{"formula": "Cu_Ti in a-TiSi", "case": "mean over sites", "xc": "PBEsol on r2SCAN geometries", "remark": "not checked against measurements; a learned potential made the glass; other atoms move most in some hops; some hops differ from the host atom's; sites were chosen for an easy hop of the host's atom", "activation energy of the vacancy hop relative to Ti's own (barrier difference less binding) [eV]": -0.62}